[r2SCAN] Ca2GdTaO6 (P21/c): mean atomic volume = 13.3 A^3/atom
[the RPA on a reaction (on r2SCAN's orbitals)] intermetallic RhZn4 (I4/m, No. 87): RPA reaction energy for release of solid Zn = -0.07 eV per Zn atom
[r2SCAN+U] strontium vanadium oxide (SrV3O9) (C2221, No. 20): mass density = 2.89 g/cm3, formation energy ΔE_cp relative to the most competing phases = 122 meV atom⁻¹
[r2SCAN] RuNbO4 (C2/m): modulus of elasticity in shear = 78 GPa, E-modulus = 210 GPa
[r2SCAN] thulium rhodium oxide (Tm3RhO6) (R-3, No. 148) (remark: 4f levels left out): theoretical bandgap = 2.31 eV
[r2SCAN] tantalum gallium carbide (Ta3GaC2) (P63/mmc, No. 194): ΔH_f = -0.64 eV/atom
[r2SCAN] intermetallic SrZnSn2 (P21/m, No. 11): mass density = 5.93 g/cm3, formation energy ΔE_cp relative to the most competing phases = 14 meV atom⁻¹, E_coh = 2.91 eV/atom, D(E_F) = 0.23 per eV per atom
[r2SCAN] barium cobalt silicide (BaCoSi2) (Pmmn, No. 59): modulus of elasticity in shear = 33 GPa, E-modulus = 86 GPa
[r2SCAN] SrNiPdBi2 (P21/m), (013) surface, no spin: work function = 3.77 eV
[r2SCAN+U] magnesium vanadium oxide (Mg6VO8) (Fm-3m, No. 225): mean atomic volume = 9.9 A^3/atom
[r2SCAN] SrCu2In2 (C2/m): theoretical bandgap = 0.00 eV
[rev-vdW-DF2] intermetallic Sr2NiCu (P63/mmc, No. 194): magnetic moment = 0.00 μB per atom
[HSE06] CdMgSi2P4 (I-4, No. 82): theoretical E_g^dir = 2.11 eV, theoretical band gap with SOC = 2.10 eV
[r2SCAN] Zr3GeO8 (I-42m): ΔH_f = -3.27 eV/atom
[r2SCAN] strontium ruthenium niobium oxide (Sr2RuNbO6) (I4/m, No. 87): ΔH_f = -2.69 eV/atom
[r2SCAN] intermetallic Ce2Cu2Hg (Cmmm, No. 65): mass density = 8.81 g/cm3, formation energy ΔE_cp relative to the most competing phases = 3 meV atom⁻¹, E_coh = 3.52 eV/atom, D(E_F) = 0.93 per eV per atom